We ran rVV10 on Sb substituting for Se (site 3 of 3) in Hf3Sn2S7Se3 (P3m1) (1 in 9) and found that its substitution energy is 1.39 eV.

When tin replacing bismuth (Sn_Bi) in Sr2HgPBi (P-1) (1 in 6) is calculated with r²SCAN+D3(BJ) (remark: doubtful: it includes the strain energy of another functional's geometry), the substitution energy is 0.61 eV.

We ran WC on Pb substituting for Sc in Sc2CdSe4 (I41/amd) (1 in 8) (remark: doubtful: it includes the strain energy of another functional's geometry) and found that its substitution energy is 4.03 eV.

When copper replacing zinc (Cu_Zn) (site 6 of 6) in CdZn3S2Te2 (Cm) (1 in 12) is calculated with PBEsol, the substitution energy is 0.87 eV.

When molybdenum replacing tantalum (Mo_Ta) in Y2TaNbO8 (Cm) (1 in 4) is calculated with HSE06, the substitution energy is 4.15 eV.

We ran r2SCAN on nickel replacing iron (Ni_Fe) in FeAlGe (P42/mmc) (1 in 8) and found that its substitution energy is -0.79 eV.

We ran SevenNet-0 (machine-learned potential) on In substituting for Al in La3Al2O7 (I4/mmm) (1 in 8) and found that its substitution energy is 4.96 eV.

We ran r2SCAN on tellurium replacing sulfur (Te_S) (next to 2 Nb and 1 Ta) in a sheet of HfTaNb2S8 (1 in 24) and found that its substitution energy is 1.09 eV.

We ran r2SCAN on hafnium replacing tin (Hf_Sn) in Ba3Sn2O7 (I4/mmm) (1 in 4) (remark: doubtful) and found that its substitution energy is -5.97 eV.

When Y substituting for Ba (4-fold site) in Ba5SrMg4 (P4/mmm) (1 in 20) is calculated with vdW-DF2 (remark: doubtful: it includes the strain energy of another functional's geometry), the substitution energy is 0.67 eV.

When Se substituting for O (next to 2 Al and 2 Mg) in MgAl2O4 (Cmcm) (1 in 40) is calculated with MACE-MPA-0 (machine-learned potential), the substitution energy is 7.87 eV.

When zinc replacing copper (Zn_Cu) in Cu2HgGeS2Te2 (Fmm2) (1 in 8) is calculated with r2SCAN, the substitution energy is -0.22 eV.

We ran r2SCAN on magnesium replacing gold (Mg_Au) in AuCu2SbS4 (I-42m) (1 in 4) and found that its substitution energy is -2.84 eV.

When K substituting for Rb in RbHS (R3m) (1 in 12) is calculated with HSE06 (remark: doubtful: it includes the strain energy of another functional's geometry), the substitution energy is 0.01 eV.

We ran r2SCAN on nickel replacing vanadium (Ni_V) in Zr2TiVN4 (R3m) (1 in 4) (remark: doubtful: the cells may differ in a second way, such as a distortion that only some of them made, so their differences needn't come from the stated change) and found that its substitution energy is 2.86 eV.

When Rh substituting for Ru in Y3RuO7 (C2221) (1 in 4) is calculated with PBEsol (remark: not the ground state; doubtful: the cells may be in different spin or electronic states, so their differences needn't come from the stated change), the substitution energy is 1.13 eV.

When potassium replacing radium (K_Ra) in RaAl2Te4 (I422) (1 in 4) is calculated with PBEsol, the substitution energy is 2.41 eV.

When Ir substituting for W in WAlO4 (C2/m) (1 in 6) is calculated with PBEsol, the substitution energy is 4.41 eV.

We ran HSE06+D3(BJ) on Al substituting for Mo in TaWMo2Se8 (Imm2) (1 in 4) (remark: doubtful: it includes the strain energy of another functional's geometry) and found that its substitution energy is 3.17 eV.

When cadmium replacing aluminum (Cd_Al) (site 3 of 3) in Ga2Al3BAs6 (Cm) (1 in 18) is calculated with PET-OMat-S (machine-learned potential), the substitution energy is 0.99 eV.

We ran r²SCAN+D3(BJ) on Sb substituting for Bi in Ca2ScBiO6 (P21/c) (1 in 4) and found that its substitution energy is -2.75 eV.

We ran r²SCAN+D3(BJ)-ATM on germanium replacing niobium (Ge_Nb) in B-Nb2O5 (C2/c) (1 in 8) and found that its substitution energy is 6.47 eV.

When Bi substituting for Mo (site 2 of 2) in VMo2TaS8 (Pmm2) (1 in 4) is calculated with r2SCAN (remark: doubtful: it includes the strain energy of another functional's geometry), the substitution energy is 5.25 eV.

We ran r2SCAN on antimony replacing chromium (Sb_Cr) (site 1 of 2) in Cr3C2 (Cmcm) (1 in 18) (remark: doubtful) and found that its substitution energy is 6.26 eV.